DFT results

MS-B86bl predicts that eta-Mn3N2 has a net spin moment of 0.0 μB per atom.